HSE06 gives Ag substituting for Pd (site 1 of 2) in YPd4Au3 in Pmma (1 in 16) a density of electronic states g(E) within roughly 0.4 eV on either side of the Fermi level of 0.241 states/eV per atom.
PET-MAD-S 1.6 (machine-learned potential) gives Al4 Ir5 Mo1 in P4/mmm, no. 123 an atomic volume of 14 Å³ per atom.
LDA predicts that Ag1 Au1 B1 In1 Se4 in I4̄, no. 82 has a calculated energy gap of 0.0 eV.
r2SCAN predicts that the (100) surface of InAl4P5 in I-4 (4.4 Å film) has a conduction band minimum below the vacuum level of 4.8 eV.
MACE-MPA-0 (machine-learned potential) predicts that a neutral missing Se atom (site 2 of 8) in Mo2 Nb1 Se8 W1 in Cm, no. 8 (24 atoms per supercell, pure elements as reference) (remark: doubtful: it includes the strain energy of another functional's geometry) has a formation enthalpy of 2.5 eV.
LDA gives Sr2Ca2Mg in I4/mmm (remark: doubtful: it includes the strain energy of another functional's geometry) an E_form of 0.0 eV/atom.
SG4 predicts that Ir1 Rh1 W2 in P4/mmm, no. 123 (remark: doubtful: it includes the strain energy of another functional's geometry) has an E_form of -0.2 eV/atom.
r2SCAN gives a neutral missing Ga atom (site 1 of 3) in Al1 Cu4 Ga3 O8 in P2/m, no. 10 (supercell size: 32 atoms) an average nearest-neighbor outward relaxation at the defect site of 0.123 angstrom and a maximum host-atom displacement of 0.150 angstrom.